DFT results

Calculations on tetragonal Ga2InTlSe4 (space group I422) with DFT-HSE06 yield a calculated band gap of 0.6 eV.